Calculated properties

Q: What does the Bethe-Salpeter equation (on r2SCAN's bands) give for BaHgBO₃ (#12)?
A: The binding energy of the lowest singlet exciton by the Bethe-Salpeter equation is 0.685 eV, the height of the first bright exciton above the lowest singlet is 0.000 meV, the separation of the lowest singlet from the first that isn't dark is 0.000 meV, the total oscillator strength of the first bright exciton is 1.15 per nm³, the best-polarised oscillator strength of the first bright exciton is 3.4 per nm³ and the height of the lowest singlet exciton above the lowest triplet is 567.0 meV.

Q: What does the Bethe-Salpeter equation (on r2SCAN's bands) give for SrHBr (#129)?
A: The binding energy of the lowest singlet exciton by the Bethe-Salpeter equation is 0.413 eV and the height of the first bright exciton above the lowest singlet is 330 meV.

Q: What does the Bethe-Salpeter equation (on r2SCAN's bands) give for KZnInBrCl₃ (#62)?
A: The binding energy of the lowest singlet exciton by the Bethe-Salpeter equation is 1.046 eV, the height of the first bright exciton above the lowest singlet is 0.000 meV, the separation of the lowest singlet from the first that isn't dark is 0.000 meV, the total oscillator strength of the first bright exciton is 2.96 per nm³, the best-polarised oscillator strength of the first bright exciton is 8.9 per nm³ and the height of the lowest singlet exciton above the lowest triplet is 930.9 meV.

Q: What does the Bethe-Salpeter equation (on r2SCAN's bands) give for the potassium indium tantalum selenide K₂InTaSe₄ (#121)?
A: The binding energy of the lowest singlet exciton by the Bethe-Salpeter equation is 0.489 eV and the height of the lowest singlet exciton above the lowest triplet is 70.0 meV.

Task: estimate the the Bethe-Salpeter equation (on r2SCAN's bands) result for the lithium yttrium iodide Li₃YI₆ (#5).
Answer: binding energy of the lowest singlet exciton by the Bethe-Salpeter equation 0.695 eV, height of the first bright exciton above the lowest singlet 84 meV, total oscillator strength of the first bright exciton 0.24 per nm³, best-polarised oscillator strength of the first bright exciton 0.7 per nm³ and height of the lowest singlet exciton above the lowest triplet 151.0 meV

Task: estimate the the Bethe-Salpeter equation (on r2SCAN's bands) result for Cs₂TeO₃ (#150).
Answer: binding energy of the lowest singlet exciton by the Bethe-Salpeter equation 1.660 eV, height of the first bright exciton above the lowest singlet 0.000 meV, total oscillator strength of the first bright exciton 0.56 per nm³ and height of the lowest singlet exciton above the lowest triplet 731.2 meV

Q: What does the Bethe-Salpeter equation (on r2SCAN's bands) give for Na2PdO2 (Immm) (gap: G0W0)?
A: The binding energy of the lowest singlet exciton by the Bethe-Salpeter equation is 1.811 eV, the separation of the first bright exciton from the lowest singlet is 1086 meV, the separation of the lowest singlet from the first that isn't dark is 940 meV, the total oscillator strength of the first bright exciton is 0.57 per nm³, the best-polarised oscillator strength of the first bright exciton is 1.7 per nm³ and the height of the lowest singlet exciton above the lowest triplet is 527.5 meV.

Q: What does the Bethe-Salpeter equation (on r2SCAN's bands) give for the gallium aluminum chloride GaAlCl₄ (#62)?
A: The binding energy of the lowest singlet exciton by the Bethe-Salpeter equation is 1.117 eV, the height of the first bright exciton above the lowest singlet is 324 meV, the separation of the lowest singlet from the first that isn't dark is 324 meV, the total oscillator strength of the first bright exciton is 3.25 per nm³, the best-polarised oscillator strength of the first bright exciton is 9.7 per nm³ and the height of the lowest singlet exciton above the lowest triplet is 1128.4 meV.